Simulation summary

Crystal & Space group & System & Theory & Remark & Result \\
\hline
Cu & Fm-3m & (001) surface, 7.1 Å film & PBEsol & - & average nearest-neighbour interatomic distance 2.498 Å; separation of the film's two opposite outermost atomic planes 5.291 Å; shortest interatomic contact 2.498 Å \\
MoSSe & P-3m1 & nanosheet, 3 layers & PBE+D3(BJ) & - & average nearest-neighbour interatomic distance 2.445 Å; distance between the outermost atomic planes 15.70 Å; mean interlayer spacing ⟨d⟩ 6.229 Å \\
MoGeSi & P21/m & (010) surface, 6.8 Å film & PBE & - & average nearest-neighbour interatomic distance 2.513 Å; separation of the film's two opposite outermost atomic planes 5.517 Å; shortest interatomic contact 2.430 Å \\
NSr2 & R-3m & (11-20) facet, 7.6 Å film & PBEsol & - & average nearest-neighbour interatomic distance 2.366 Å; separation of the film's two opposite outermost atomic planes 5.859 Å; shortest interatomic contact 2.329 Å \\
Sr2CuO2I2 & I4/mmm & sheet, 1 layer & PBE+D3(BJ) & - & average nearest-neighbour interatomic distance 2.563 Å; distance between the outermost atomic planes 6.822 Å; lattice constant a 4.025 Å \\
CdI2-type Br2Mg & - & nanosheet, 4 layers & PBE+D3(BJ) & - & average nearest-neighbour interatomic distance 2.673 Å; distance between the outermost atomic planes 21.84 Å; mean interlayer spacing ⟨d⟩ 6.269 Å \\
B2Ru2Th & Fddd & (001) facet, 5.0 Å film & r2SCAN & - & average nearest-neighbour interatomic distance 2.163 Å; separation of the film's two opposite outermost atomic planes 4.402 Å; shortest interatomic contact 1.969 Å \\
CoGe2Ni & Pmn21 & (100) facet, 5.1 Å film & PBE & - & average nearest-neighbour interatomic distance 2.323 Å; separation of the film's two opposite outermost atomic planes 3.339 Å; shortest interatomic contact 2.304 Å \\
CoPd & - & thin film exposing the (11-20) face, about 8 Å thick, with Pt for the outermost Pd & PBEsol & - & average nearest-neighbour interatomic distance 2.439 Å; distance between the outermost atomic planes 6.720 Å; substituent–host NN distance in the slab 2.484 Å \\
CuAl6 & C2/m & (100) surface, 4.4 Å film & PBE & - & average nearest-neighbour interatomic distance 2.597 Å; separation of the film's two opposite outermost atomic planes 3.060 Å; shortest interatomic contact 2.576 Å \\
Mo & - & thin film exposing the (111) face, about 8 Å thick, with Fe for the outermost Mo & PBEsol & - & average nearest-neighbour interatomic distance 2.503 Å; distance between the outermost atomic planes 6.454 Å; substituent–host NN distance in the slab 2.329 Å \\
oP10-B4Fe & - & (010) facet, 10.5 Å film & PBEsol & doubtful & average nearest-neighbour interatomic distance 1.739 Å; separation of the film's two opposite outermost atomic planes 9.936 Å; shortest interatomic contact 1.630 Å \\
AuGeY & P63mc & (11-20) facet, 6.7 Å film & PBE & - & average nearest-neighbour interatomic distance 2.773 Å; separation of the film's two opposite outermost atomic planes 5.012 Å; shortest interatomic contact 2.671 Å \\
BCo & Pnma & (001) facet, 3.9 Å film & PBEsol & - & average nearest-neighbour interatomic distance 1.861 Å; separation of the film's two opposite outermost atomic planes 2.669 Å; shortest interatomic contact 1.739 Å \\
w-AlN & - & (11-20) facet, 9.3 Å film & PBEsol & - & average nearest-neighbour interatomic distance 1.844 Å; separation of the film's two opposite outermost atomic planes 7.776 Å; shortest interatomic contact 1.792 Å \\
GaAlNAs & R3m & (11-20) surface, 3.6 Å film & r2SCAN & - & average nearest-neighbour interatomic distance 1.964 Å; separation of the film's two opposite outermost atomic planes 2.817 Å; shortest interatomic contact 1.806 Å \\